Simulation summary

Task: estimate the HSE06 hybrid DFT result for tetragonal Pu2Pt2In in P4/mbm (remark: not the ground state).
Answer: calculated band gap Eg 0.00 eV

Task: estimate the r2SCAN meta-GGA result for monoclinic Fe5CoPtNi5 in Cm.
Answer: calculated band gap Eg 0.00 eV

Task: estimate the HSE06 hybrid DFT result for monoclinic BaCaWO3F4 in Cc.
Answer: calculated band gap Eg 4.98 eV

Task: estimate the HSE06 hybrid DFT result for a (10-10) slab of rhombohedral PbSnSSe in R-3m (6.0 Å slab).
Answer: calculated band gap Eg 1.19 eV

Task: estimate the HSE06 hybrid DFT result for LaYInGa in P4mm.
Answer: calculated band gap Eg 0.00 eV

Q: What does DFT (PBEsol) give for the (110) surface of RaTe in Fm-3m (12.6 Å film)?
A: The calculated band gap Eg is 1.28 eV.

Q: What does DFT-LDA give for GaAl2P3 in Cmc21?
A: The calculated band gap Eg is 1.63 eV.

Task: estimate the evGW@r2SCAN result for monoclinic Sb2Te3Se2 in Cm (remark: doubtful).
Answer: calculated band gap Eg 0.50 eV

Q: What does HSEsol give for monoclinic Sc4GeO8 in C2/m?
A: The calculated band gap Eg is 5.13 eV.

Q: What does HSE06 hybrid DFT give for a (001) slab of monoclinic ordered PbS0.25Se0.75 in P21/m (12.1 Å slab)?
A: The calculated band gap Eg is 1.58 eV.

Task: estimate the HSE12s+SOC result for the (11-20) surface of SrPd2In in R-3m (11.5 Å film).
Answer: calculated band gap Eg 0.00 eV

Q: What does PBE0 give for cubic ordered KTa0.5Nb0.5O3 in Fm-3m?
A: The calculated band gap Eg is 3.88 eV.
In experiments on KTa0.5Nb0.5O3 (alloy), the band gap is 3.6 eV.